{"formula": "Ga₂GeO₅", "sg": "Pnnm", "case": "(011) face, terminated by O over GaO₂", "xc": "r2SCAN", "filled surface-state position with respect to the VB maximum [eV]": 0.43, "isotropic part of the surface stress tensor (positive for tension) [N/m]": -0.7}
{"formula": "Sr3(BO3)P", "sg": "P63/mmc", "case": "(0001) surface, ending in half a plane of P over Sr", "xc": "r2SCAN", "filled surface-state position with respect to the VB maximum [eV]": 1.37, "onset of empty surface states below the bulk CB edge [eV]": 0.97, "isotropic part of the surface stress tensor (positive for tension) [N/m]": -0.5}
{"formula": "CoGeTe", "sg": "Pbca", "case": "(100) surface, ending in Ge over Te", "xc": "r2SCAN", "filled surface-state position with respect to the VB maximum [eV]": 0.18, "isotropic part of the surface stress tensor (positive for tension) [N/m]": -0.4}
{"formula": "SmKP₄O₁₂", "sg": "C2/c", "case": "(010) face, terminated by 2 O over 2 O", "xc": "r2SCAN", "remark": "4f levels left out", "filled surface-state position with respect to the VB maximum [eV]": 0.23, "onset of empty surface states below the bulk CB edge [eV]": 0.32, "isotropic part of the surface stress tensor (positive for tension) [N/m]": 0.8}
{"formula": "alpha-CsCl", "case": "(321) face, terminated by CsCl over CsCl", "xc": "r²SCAN+rVV10", "filled surface-state position with respect to the VB maximum [eV]": 0.21, "isotropic part of the surface stress tensor (positive for tension) [N/m]": 0.2}
{"formula": "Sm₂SCl₄", "sg": "C2/c", "case": "(100) face, terminated by Cl over Sm", "xc": "r2SCAN", "remark": "4f levels left out", "filled surface-state position with respect to the VB maximum [eV]": 0.13, "isotropic part of the surface stress tensor (positive for tension) [N/m]": 0.9}
{"formula": "WTmO₄Cl", "sg": "P1̄", "case": "(110) face, terminated by O over Cl and W", "xc": "r2SCAN", "remark": "4f levels left out", "filled surface-state position with respect to the VB maximum [eV]": 0.14, "isotropic part of the surface stress tensor (positive for tension) [N/m]": 3.1}
{"formula": "zircon VGdO₄", "case": "(101) face, terminated by Gd over 2 O", "xc": "r2SCAN", "filled surface-state position with respect to the VB maximum [eV]": 0.24, "isotropic part of the surface stress tensor (positive for tension) [N/m]": 0.1}
{"formula": "Ba₃In₂P₄O₁₆", "sg": "P2₁/c", "case": "(100) face, terminated by O (out of PO) over O, P (out of PO) and O", "xc": "r2SCAN", "filled surface-state position with respect to the VB maximum [eV]": 1.39, "onset of empty surface states below the bulk CB edge [eV]": 0.35, "isotropic part of the surface stress tensor (positive for tension) [N/m]": 0.5}
{"formula": "Mn2CrSbO6", "sg": "P21/c", "case": "(001) surface, ending in half a plane of Mn2O2 over 2 O", "xc": "r²SCAN+U", "filled surface-state position with respect to the VB maximum [eV]": 0.75, "onset of empty surface states below the bulk CB edge [eV]": 0.48, "isotropic part of the surface stress tensor (positive for tension) [N/m]": 1.0}
{"formula": "AgTi₄P₆O₂₄", "sg": "P1̄", "case": "(001) face, terminated by Ti (out of TiO₂) over 2 O (out of TiO₂) and O", "xc": "r2SCAN", "filled surface-state position with respect to the VB maximum [eV]": 0.28, "isotropic part of the surface stress tensor (positive for tension) [N/m]": -0.8}
{"formula": "rocksalt SrS", "case": "(110) face, terminated by SrS over SrS", "xc": "r²SCAN+rVV10", "filled surface-state position with respect to the VB maximum [eV]": 0.58, "isotropic part of the surface stress tensor (positive for tension) [N/m]": 0.6}
{"formula": "AlPO₄·2H₂O", "sg": "P2₁/c", "case": "(010) face, terminated by H over O and OH", "xc": "r2SCAN", "filled surface-state position with respect to the VB maximum [eV]": 0.22, "isotropic part of the surface stress tensor (positive for tension) [N/m]": -0.6}
{"formula": "Ba4SrF10", "sg": "I4/m", "case": "(120) surface, ending in Ba4SrF10 over Ba4SrF10", "xc": "r2SCAN", "filled surface-state position with respect to the VB maximum [eV]": 0.50, "isotropic part of the surface stress tensor (positive for tension) [N/m]": 0.3}
{"formula": "NaAuS4O14", "sg": "P21/c", "case": "(001) surface, ending in O over O, S, O, O and O", "xc": "r2SCAN", "filled surface-state position with respect to the VB maximum [eV]": 0.52, "isotropic part of the surface stress tensor (positive for tension) [N/m]": 0.3}
{"formula": "Ag₂BaO₂", "sg": "I4₁/amd", "case": "(001) face, terminated by a half-occupied layer of Ag over O", "xc": "r2SCAN", "filled surface-state position with respect to the VB maximum [eV]": 0.13, "onset of empty surface states below the bulk CB edge [eV]": 0.42, "isotropic part of the surface stress tensor (positive for tension) [N/m]": 0.0}